Calculated properties

compound & space group & system & theory & remark & result \\
\hline
ScAgSnS3 & Cmcm & - & DFT-PBEsol & - & computed smallest direct gap 1.263 eV \\
rhombohedral CsAcTe2 & R-3m & - & PET-OMat-S (machine-learned potential) & - & lowest optical phonon at the zone centre (negative if imaginary) 43.44 cm⁻¹ \\
Pd3B & Pnma & Ag substituting for Pd (14-fold site), 8.33% Ag & MS1 & - & density of states within about 0.4 eV of the Fermi level 0.381 states/eV per atom \\
monoclinic VMoS2Te2 & Cm & - & vdW-DF-cx & - & magnetic moment 0.12 μB per atom \\
monoclinic Ba4Sn3Ge9 & Cm & - & DFT-PBEsol & - & mean distance from Sn to its 5 nearest neighbours 2.883 Å \\
InGa3Al2N6 & P31m & - & DFT-PBEsol & - & elastic constant C13 97.30 GPa; elastic constant C33 347.9 GPa; elastic constant C44 86.73 GPa; Poisson's ratio (Hill average) 0.269; Vickers hardness (empirical estimate) 15.05 GPa; longitudinal speed of sound in a polycrystal 7.580 km/s \\
MnTeMoO6 & - & neutral O vacancy (site 3 of 3) in a sheet, 36-atom cell & r²SCAN+rVV10 & - & net spin moment of the cell 20 μB; largest spin moment on one atom 4.335 μB \\
Ag2CdSiS3Te & Cm & (010) surface, 7.9 Å film & DFT-r2SCAN & - & computed smallest direct gap 1.988 eV \\
Sr2Cu & I4/mcm & (101) surface, 7.7 Å film & r²SCAN+SOC & - & computed band gap 0.00 eV \\
orthorhombic TaNb2Ge6 (0 0 1) surface & C222 & 13.5 Å thick & r²SCAN+D3(BJ) & doubtful: it includes the strain energy of another functional's geometry & surface energy 2.22 J/m² \\
monoclinic AgSbS3 & C2/m & - & PET-OMat-S (machine-learned potential) & - & shear modulus (Hill average) 11.63 GPa; Young's modulus (Hill average) 31.11 GPa; highest zone-centre vibration of the computed cell 497.2 cm⁻¹; Poisson's ratio (Hill average) 0.337; longitudinal speed of sound in a polycrystal 3.287 km/s; transverse speed of sound in a polycrystal 1.628 km/s \\
cubic Sn3C5 & P-43m & - & MACE-MPA-0 (machine-learned potential) & - & formation energy 1.06 eV per atom \\
monoclinic RbZnI3 (0 0 1) surface & C2/m & 11.7 Å thick & HSEsol & - & computed band gap 4.39 eV \\
Hf2TiS5Se & - & neutral vacancy on the S sublattice (V_S) (site 3 of 5) in a sheet, 27-atom simulation cell & DFT-HSE06 & - & computed gap between filled and empty levels 0.677 eV; net spin moment of the cell 2 μB; largest spin moment on one atom 0.749 μB \\
orthorhombic cesium bromodiiodide (0 0 1) surface & Pnma & 9.7 Å thick & DFT-r2SCAN & - & surface energy 0.11 J/m² \\
trigonal Co2AlGe2 (0001) surface & P-3m1 & 9.4 Å thick & DFT-PBEsol & - & work function 4.70 eV \\
orthorhombic Ag2AlF5 (0 1 0) surface & Immm & 14.0 Å thick & PET-MAD-S 1.6 (machine-learned potential) & - & surface energy 0.73 J/m² \\
trigonal Be6SeS5 & P31m & - & PET-OMat-S+D3(BJ) (machine-learned potential) & - & volume 15.6 Å³ per atom \\
orthorhombic MgZnTe2 (0 1 0) surface & Pna2_1 & 13.3 Å thick & OFR2 & - & ionization energy 5.60 eV \\
Ba2EuReO6 & Fm-3m & (110) surface, 8.9 Å film & DFT-PBEsol & not the ground state & work function 2.98 eV \\
orthorhombic barium titanate & - & Lu on the Ba site (Lu_Ba), site fraction 1/8 & DFT-HSE06 & doubtful: a missing or small moment may come from starting with too little spin, or none & substitution energy 0.60 eV \\
orthorhombic VNi & Pnma & - & HSEsol & - & density of states within about 0.4 eV of the Fermi level 0.558 states/eV per atom \\
Nb3MoAs6 & Cm & - & DFT-HSE06 & - & computed band gap 0.00 eV \\
Ta4W3Mo4 & C2/m & (110) surface, 4.4 Å film & DFT-HSE06 & - & work function 4.53 eV \\
orthorhombic W6PCl17 & Imm2 & neutral F interstitial (F_i), 24-atom simulation cell & r²SCAN+rVV10 & - & largest shift of a host atom 1.021 Å \\
Ni2CuAl & I-4m2 & (100) surface, 5.3 Å film & optB88-vdW & - & density of states within about 0.2 eV of the Fermi level 0.760 states/eV per atom \\
tetragonal Cu2NiAsS4 & I-42m & - & r²SCAN+rVV10 & - & density of states within about 0.4 eV of the Fermi level 0.530 states/eV per atom \\
rhombohedral K3TaSeTe3 & R3m & - & TASK & - & computed widest gap near the Fermi level 2.211 eV; computed gap between filled and empty levels 2.211 eV \\
monoclinic PtCoNiCu3 & Cm & - & PBEsol+DMFT & - & largest lasting moment of a d shell in the paramagnet 1.317 μB; largest instantaneous moment of a d shell 1.740 μB; mass enhancement of the quasiparticles 3.270 \\
TaMo & C2/m & (010) surface, 4.5 Å film & HISS+SOC & - & density of states within about 0.2 eV of the Fermi level 0.845 states/eV per atom \\
rhombohedral V2Mo3 & R-3m & - & DFT-r2SCAN & - & density of states within about 0.2 eV of the Fermi level 0.585 states/eV per atom \\
SrCu2SiS4 & I-42m & (100) surface, 15.3 Å film & DFT-PBEsol & - & ionization energy 4.79 eV \\